DFT results

| Crystal | Symmetry | Theory | Result |
|---|---|---|---|
| CdIn2P3H3Se | Cmc21 | the Wannier-Mott model (on r²SCAN's masses and permittivity) | E_b (Wannier-Mott) 0.046 eV; Wannier exciton Bohr radius a_X 25.8 Å |
| SnGeF4 | P2/c | optB86b-vdW | net magnetic moment μ 0.00 Bohr magnetons per atom |